First-principles data

Formula	Space group	Functional	Result	experimental value
akimotoite (MgSiO₃)	-	HSE06@PBE	calculated band gap E_g 8.15 eV	MgSiO3 (enstatite, Pbca): band gap = 8.8 eV (300 K, normal-incidence specular reflectance)
Ba6N2PSb	P4/mmm	GGA-PBEsol	cell volume per atom 31.8 Å³/atom	-